First-principles data

Calculations on monoclinic Pb2VO2(SeO3)2Cl (#4) with r2SCAN yield a static dielectric constant κ of 25.